Computed values

Task: estimate the PBE0-D3(BJ) on r2SCAN+rVV10 geometries result for the reaction Si-O + HF → Si-F + H-O of one molecule with one Si-O bond in non-crystalline Al2SiO5 (at one typical 1.7 Å bond of the attacked SiO4 unit, leaving O shared by 2 Si and 1 Al, its other bonds at 92° and 139° to this one) (remark: a learned potential made the glass).
Answer: calculated Γ-point band gap of the cell before the molecule is introduced 6.47 eV, calculated supercell band gap at Γ with the unreacted molecule nearby 6.50 eV, calculated Γ-point band gap of the cell at the transition state 6.52 eV and calculated Γ-point band gap of the product supercell 6.29 eV

Q: What does PBE0-D3(BJ) on r2SCAN+rVV10 geometries give for the reaction Si-Si + HCl → Si-Cl + H-Si of one molecule with one Si-Si bond in amorphous SiC:H dielectric whose H atomic fraction is 42% (represented by Si40C44H60) (for one 2.39 Å bond taken as typical, with Si (coordinated to 2 C and 2 Si, at 95°, 115° and 130° to the bond) displaced from the attacked Si (coordinated to 1 H, 2 C and 1 Si)) (remark: the glass is a bond-switching model)?
A: The calculated Γ-point band gap of the cell before the molecule is introduced is 4.35 eV, the calculated supercell band gap at Γ with the unreacted molecule nearby is 4.38 eV and the calculated Γ-point band gap of the product supercell is 4.35 eV.

Q: What does PBE0-D3(BJ) on r2SCAN+rVV10 geometries give for the reaction Si-C + H2 → Si-H + H-C of one molecule with one Si-C bond in a-SiOC (9 at.% C, H-free, Si42C10O64 supercell) (local environment of one typical 1.89 Å bond: 2 O and 2 C around the attacked Si, 4 Si around the leaving C, whose remaining bonds make 84°, 103° and 112° with that bond) (remark: the glass is a bond-switching model)?
A: The calculated Γ-point band gap of the cell before the molecule is introduced is 6.84 eV, the calculated supercell band gap at Γ with the unreacted molecule nearby is 6.83 eV, the calculated Γ-point band gap of the cell at the transition state is 5.86 eV and the calculated Γ-point band gap of the product supercell is 6.80 eV.

Task: estimate the PBE0-D3(BJ) on r2SCAN+rVV10 geometries result for the reaction Si-O + H2O → Si-OH + H-O of one molecule with one Si-O bond in non-crystalline HfSiO4 (attack on Si with 4 O ligands, at one bond of length 1.65 Å selected for a low TS, leaving O attached to 1 Si and 2 Hf at 102° and 127° relative to the bond) (remark: a learned potential made the glass).
Answer: calculated Γ-point band gap of the cell before the molecule is introduced 6.72 eV and calculated supercell band gap at Γ with the unreacted molecule nearby 6.90 eV

Q: What does PBE0-D3(BJ) on r2SCAN+rVV10 geometries give for the reaction Si-C + NH3 → Si-NH2 + H-C of one molecule with one Si-C bond in a-SiCN:H (39 at.% H, Si36N22C28H54) (Si–C scission at a site chosen as representative, 1.85 Å bond, target Si bound to 1 H, 1 N and 2 C, leaving-group C to 1 H and 3 Si at 106°, 110° and 116° to the cleaved bond) (remark: the glass is a bond-switching model)?
A: The calculated Γ-point band gap of the cell before the molecule is introduced is 5.67 eV, the calculated supercell band gap at Γ with the unreacted molecule nearby is 5.66 eV, the calculated Γ-point band gap of the cell at the transition state is 5.61 eV and the calculated Γ-point band gap of the product supercell is 5.68 eV.

Task: estimate the PBE0-D3(BJ) on r2SCAN+rVV10 geometries result for the reaction P-O + NH3 → P-NH2 + H-O of one molecule with one P-O bond in P-doped amorphous SiO2 (PSG) with eight Si atoms for every P atom (simulation cell Si32P4O74) (one typical scissile bond of 1.55 Å, first coordination shell of the attacked P: 4 O, of the leaving O: 1 P and 1 Si subtending 147°) (remark: the glass is a bond-switching model).
Answer: calculated Γ-point band gap of the cell before the molecule is introduced 7.79 eV, calculated supercell band gap at Γ with the unreacted molecule nearby 6.67 eV, calculated Γ-point band gap of the cell at the transition state 6.56 eV and calculated Γ-point band gap of the product supercell 6.78 eV

Q: What does r2SCAN+rVV10 give for the reaction Ta-N + H2O → Ta-OH + H-N of one molecule with one Ta-N bond in non-crystalline Ta3N5 (one typical site: 2.09 Å bond, attacked Ta with 5 N neighbors, leaving N with 4 Ta neighbors, angles to the bond 97°, 99° and 148°) (remark: a learned potential made the glass)?
A: The calculated Γ-point band gap of the cell before the molecule is introduced is 1.68 eV and the calculated supercell band gap at Γ with the unreacted molecule nearby is 1.65 eV.

Task: estimate the PBE0-D3(BJ) on r2SCAN+rVV10 geometries result for the reaction Si-CH3 + H2 → Si-H + CH4 of one molecule with one Si-CH3 bond in organosilicate glass (SiCOH) with CH3/Si = 2/3 (Si27C18O45H54 model) (for one 1.83 Å Si–C bond selected for low transition-state energy, attacked Si coordinated by 3 O and 1 C, leaving C by 3 H and 1 Si, at 110°, 111° and 113° to the breaking bond) (remark: the glass is a bond-switching model).
Answer: calculated Γ-point band gap of the cell before the molecule is introduced 7.88 eV, calculated supercell band gap at Γ with the unreacted molecule nearby 7.92 eV, calculated Γ-point band gap of the cell at the transition state 6.50 eV and calculated Γ-point band gap of the product supercell 7.89 eV

Task: estimate the PBE0-D3(BJ) on r2SCAN+rVV10 geometries result for the reaction Nb-O + H2O → Nb-OH + H-O of one molecule with one Nb-O bond in non-crystalline Nb2O5 (one representative site, d(Nb–O) = 2.05 Å, ∠Nb–O–Nb = 110°, attacked Nb bound to 7 O, leaving O to 2 Nb) (remark: a learned potential made the glass).
Answer: calculated Γ-point band gap of the cell before the molecule is introduced 4.86 eV and calculated supercell band gap at Γ with the unreacted molecule nearby 4.85 eV

Task: estimate the r2SCAN+rVV10 result for the reaction Si-O + HF → Si-F + H-O of one molecule with one Si-O bond in glassy SiO2 of low density (local geometry of one site selected for a low transition state: Si–O 1.61 Å, Si–O–Si 125°, 4 O nearest neighbours at the attacked Si, 2 Si at the leaving O) (remark: the glass is a bond-switching model; the highest of 2 saddles).
Answer: calculated Γ-point band gap of the cell at the transition state 6.33 eV

Q: What does PBE0-D3(BJ) on r2SCAN+rVV10 geometries give for the reaction Si-N + H2O → Si-OH + H-N of one molecule with one Si-N bond in Si-rich a-SiN:H with 13 at.% H (Si52N56H16 model) (attack at Si bearing 1 H and 3 N, one 1.75 Å bond chosen as representative, leaving N attached to 3 Si with its other bonds 108° and 125° from it) (remark: the glass is a bond-switching model; the attacked bond doesn't fully break)?
A: The calculated Γ-point band gap of the cell at the transition state is 3.92 eV and the calculated Γ-point band gap of the product supercell is 3.91 eV.

Task: estimate the r2SCAN+rVV10 result for the reaction Si-N + NH3 → Si-NH2 + H-N of one molecule with one Si-N bond in amorphous SiOCN containing 11 atomic percent hydrogen (modeled as Si40O40N18C10H14) (attack at Si bearing 1 O and 3 N, one 1.77 Å bond chosen as representative, leaving N attached to 3 Si with its other bonds 119° and 122° from it) (remark: the glass is a bond-switching model; the highest of 2 saddles).
Answer: calculated Γ-point band gap of the cell at the transition state 4.24 eV

Task: estimate the PBE0-D3(BJ) on r2SCAN+rVV10 geometries result for the reaction Si-O + HF → Si-F + H-O of one molecule with one Si-O bond in amorphous SiOₓ with x = 1.75 (modelled as Si40O70) (at one 1.63 Å bond picked for a low transition state, with the attacked Si bonded to 4 O, and the leaving O to 2 Si at an angle of 119° to the bond) (remark: the glass is a bond-switching model; the attacked bond doesn't fully break).
Answer: calculated Γ-point band gap of the cell at the transition state 6.78 eV and calculated Γ-point band gap of the product supercell 6.73 eV

Task: estimate the r2SCAN+rVV10 result for the reaction Si-O + H2O → Si-OH + H-O of one molecule with one Si-O bond in Si28B6P4O75 glass (a borophosphosilicate with Si, B and P in the atomic proportions 14:3:2) (one representative site, d(Si–O) = 1.61 Å, ∠Si–O–Si = 144°, attacked Si bound to 4 O, leaving O to 2 Si) (remark: the glass is a bond-switching model).
Answer: calculated Γ-point band gap of the cell before the molecule is introduced 5.78 eV, calculated supercell band gap at Γ with the unreacted molecule nearby 5.72 eV, calculated Γ-point band gap of the cell at the transition state 5.77 eV and calculated Γ-point band gap of the product supercell 5.75 eV

Task: estimate the r2SCAN+rVV10 result for the reaction Ta-O + H2O → Ta-OH + H-O of one molecule with one Ta-O bond in amorphous Ta2O5 (at one 1.85 Å bond picked for a low transition state, with the attacked Ta bonded to 5 O, and the leaving O to 2 Ta at an angle of 134° to the bond) (remark: a learned potential made the glass).
Answer: calculated Γ-point band gap of the cell before the molecule is introduced 3.66 eV and calculated supercell band gap at Γ with the unreacted molecule nearby 3.66 eV

Task: estimate the r2SCAN+rVV10 result for the reaction Si-O + NH3 → Si-NH2 + H-O of one molecule with one Si-O bond in OSG network (SiCOH) of composition Si32C16O48H32 whose bridging units are 25% CH2 (representative scissile bond of 1.64 Å, attacked Si center bearing 2 O and 2 C, departing O 2-fold coordinated by Si with a bond angle of 131°) (remark: the glass is a bond-switching model).
Answer: calculated Γ-point band gap of the cell before the molecule is introduced 5.35 eV, calculated supercell band gap at Γ with the unreacted molecule nearby 5.22 eV, calculated Γ-point band gap of the cell at the transition state 4.77 eV and calculated Γ-point band gap of the product supercell 4.65 eV

Q: What does PBE0-D3(BJ) on r2SCAN+rVV10 geometries give for the reaction Al-O + HBr → Al-Br + H-O of one molecule with one Al-O bond in non-crystalline Al2O3 (for cleavage of one 1.72 Å bond chosen for its low final-state energy, with attack on Al bound to 4 O and the leaving O bridging 3 Al at 127° and 148° to the cleaved bond) (remark: a learned potential made the glass)?
A: The calculated Γ-point band gap of the cell before the molecule is introduced is 6.23 eV.

Task: estimate the PBE0-D3(BJ) on r2SCAN+rVV10 geometries result for the reaction Hf-O + H2 → Hf-H + H-O of one molecule with one Hf-O bond in amorphous HfO2 (at one 2.2 Å bond picked as typical, with the attacked Hf bonded to 8 O, and the leaving O to 3 Hf at angles of 103° and 144° to the bond) (remark: a learned potential made the glass).
Answer: calculated Γ-point band gap of the cell before the molecule is introduced 6.33 eV and calculated supercell band gap at Γ with the unreacted molecule nearby 6.35 eV

Task: estimate the PBE0-D3(BJ) on r2SCAN+rVV10 geometries result for the reaction Al-N + H2 → Al-H + H-N of one molecule with one Al-N bond in non-crystalline AlN (one typical site: 1.97 Å bond, attacked Al with 4 N neighbors, leaving N with 4 Al neighbors, angles to the bond 89°, 107° and 112°) (remark: a learned potential made the glass).
Answer: calculated Γ-point band gap of the cell before the molecule is introduced 4.14 eV, calculated supercell band gap at Γ with the unreacted molecule nearby 4.21 eV and calculated Γ-point band gap of the product supercell 4.24 eV

Task: estimate the r2SCAN+rVV10 result for the reaction Sc-O + H2O → Sc-OH + H-O of one molecule with one Sc-O bond in non-crystalline Sc2O3 (one typical site: 2.14 Å bond, attacked Sc with 6 O neighbors, leaving O with 4 Sc neighbors, angles to the bond 97°, 98° and 118°) (remark: a learned potential made the glass).
Answer: calculated Γ-point band gap of the cell before the molecule is introduced 3.95 eV and calculated supercell band gap at Γ with the unreacted molecule nearby 3.69 eV

Task: estimate the r2SCAN+rVV10 result for the reaction Hf-O + H2O → Hf-OH + H-O of one molecule with one Hf-O bond in non-crystalline HfAl2O5 (one typical reaction site, bond length 2.23 Å, first shell of the attacked Hf: 5 O, of the leaving O: 1 Al and 2 Hf at 100° and 140° to the bond) (remark: a learned potential made the glass).
Answer: calculated Γ-point band gap of the cell before the molecule is introduced 4.63 eV

Q: What does r2SCAN+rVV10 give for the reaction Si-O + HF → Si-F + H-O of one molecule with one Si-O bond in amorphous SiO2 network averaging 1/6 OH group per Si atom (model stoichiometry Si36O75H6) (one representative site, d(Si–O) = 1.61 Å, ∠Si–O–Si = 156°, attacked Si bound to 4 O, leaving O to 2 Si) (remark: the glass is a bond-switching model)?
A: The calculated Γ-point band gap of the cell before the molecule is introduced is 6.12 eV and the calculated supercell band gap at Γ with the unreacted molecule nearby is 6.12 eV.

Task: estimate the PBE0-D3(BJ) on r2SCAN+rVV10 geometries result for the reaction Si-N + HCl → Si-Cl + H-N of one molecule with one Si-N bond in amorphous Si3N4 (at one 1.74 Å bond picked for a low transition state, with the attacked Si bonded to 4 N, and the leaving N to 3 Si at angles of 91° and 124° to the bond) (remark: a learned potential made the glass; the molecule falls apart with no barrier; the attacked bond doesn't fully break).
Answer: calculated Γ-point band gap of the product supercell 5.14 eV

Task: estimate the PBE0-D3(BJ) on r2SCAN+rVV10 geometries result for the reaction Si-F + NH3 → Si-NH2 + HF of one molecule with one Si-F bond in 7 at.% F-doped silica glass (SiOF) modeled as Si36F8O68 (at one 1.58 Å bond picked for a low transition state, with the attacked Si bonded to F at 1.58, O at 1.60, O at 1.61 and O at 1.62 Å, and the leaving F to Si at 1.58 Å, the 1st of 2 such) (remark: the glass is a bond-switching model).
Answer: calculated Γ-point band gap of the cell before the molecule is introduced 8.47 eV, calculated supercell band gap at Γ with the unreacted molecule nearby 8.09 eV and calculated Γ-point band gap of the product supercell 6.82 eV

Q: What does PBE0-D3(BJ) on r2SCAN+rVV10 geometries give for the reaction Hf-N + NH3 → Hf-NH2 + H-N of one molecule with one Hf-N bond in non-crystalline Hf2Si2O5N2 (single typical bond, r = 2 Å, nearest neighbors 5 O + 1 N for the attacked Hf and 2 Si + 1 Hf for the leaving N, θ = 100° and 139° to the bond at that N) (remark: a learned potential made the glass; the attacked bond doesn't fully break; a higher saddle may lie on the way)?
A: The calculated Γ-point band gap of the cell at the transition state is 5.25 eV.

Q: What does PBE0-D3(BJ) on r2SCAN+rVV10 geometries give for the reaction Al-O + NH3 → Al-NH2 + H-O of one molecule with one Al-O bond in non-crystalline Zr2Al2O7 (at one typical 1.96 Å bond of the attacked AlO5 unit, leaving O shared by 1 Al and 2 Zr, its other bonds at 102° and 139° to this one) (remark: a learned potential made the glass)?
A: The calculated Γ-point band gap of the cell before the molecule is introduced is 5.81 eV and the calculated supercell band gap at Γ with the unreacted molecule nearby is 5.75 eV.

Task: estimate the r2SCAN+rVV10 result for the reaction Si-H + HF → Si-F + H2 of one molecule with one Si-H bond in a-SiCN:H (21 at.% H, Si46N32C26H28) (single site chosen for low TS energy, bond length: 1.49 Å, attacked Si coordination: 1 H + 1 N + 2 C, leaving H coordination: 1 Si) (remark: the glass is a bond-switching model; this glass's gap and easiest reactions may be those of defects; the highest of 2 saddles; a higher saddle may lie on the way).
Answer: calculated Γ-point band gap of the cell at the transition state 3.39 eV

Task: estimate the PBE0-D3(BJ) on r2SCAN+rVV10 geometries result for the reaction Si-N + NH3 → Si-NH2 + H-N of one molecule with one Si-N bond in non-crystalline Si4O5N2 (one representative bond, d(Si–N) = 1.71 Å, forming ∠Si–N–Si = 113° and 129°, attacked Si bound to 4 N, leaving N to 3 Si) (remark: a learned potential made the glass; the attacked bond doesn't fully break).
Answer: calculated Γ-point band gap of the cell at the transition state 6.29 eV and calculated Γ-point band gap of the product supercell 6.04 eV

Q: What does PBE0-D3(BJ) on r2SCAN+rVV10 geometries give for the reaction Si-O + HCl → Si-Cl + H-O of one molecule with one Si-O bond in amorphous Si2N2O (at one 1.63 Å bond picked for a low transition state and for a low product, with the attacked Si bonded to 3 O and 1 N, and the leaving O to 2 Si at an angle of 120° to the bond) (remark: a learned potential made the glass; the attacked bond doesn't fully break)?
A: The calculated Γ-point band gap of the cell at the transition state is 5.89 eV and the calculated Γ-point band gap of the product supercell is 6.00 eV.

Task: estimate the r2SCAN+rVV10 result for the reaction Si-O + NH3 → Si-NH2 + H-O of one molecule with one Si-O bond in non-crystalline MgSiO3 (one typical site, d(Si–O) = 1.61 Å, ∠Si–O–X = 82°, 99° and 113° to this bond, attacked Si coordination 4 O, leaving O coordination 1 Si + 3 Mg) (remark: a learned potential made the glass; the attacked bond doesn't fully break).
Answer: calculated Γ-point band gap of the cell at the transition state 4.32 eV and calculated Γ-point band gap of the product supercell 4.43 eV

Task: estimate the PBE0-D3(BJ) on r2SCAN+rVV10 geometries result for the reaction Si-O + H2 → Si-H + H-O of one molecule with one Si-O bond in organosilicate glass (SiCOH) with one methyl group to three Si (modelled as Si30C10O55H30) (at one 1.61 Å bond picked as typical, with the attacked Si bonded to 4 O, and the leaving O to 2 Si at an angle of 132° to the bond) (remark: the glass is a bond-switching model).
Answer: calculated Γ-point band gap of the cell before the molecule is introduced 8.00 eV, calculated supercell band gap at Γ with the unreacted molecule nearby 8.04 eV, calculated Γ-point band gap of the cell at the transition state 7.16 eV and calculated Γ-point band gap of the product supercell 8.00 eV

Task: estimate the PBE0-D3(BJ) on r2SCAN+rVV10 geometries result for the reaction Si-N + H2O → Si-OH + H-N of one molecule with one Si-N bond in amorphous SiBCN containing 8 atomic percent hydrogen (modeled as Si28B24N54C8H10) (for cleavage of one 1.84 Å bond selected for a low transition-state energy, where the attacked Si has 4 N neighbors and the departing N has 3 Si neighbors, with angles of 108° and 129° to the bond at that N) (remark: the glass is a bond-switching model; this glass's gap and easiest reactions may be those of defects).
Answer: calculated Γ-point band gap of the cell before the molecule is introduced 4.30 eV, calculated supercell band gap at Γ with the unreacted molecule nearby 4.37 eV, calculated Γ-point band gap of the cell at the transition state 4.35 eV and calculated Γ-point band gap of the product supercell 4.39 eV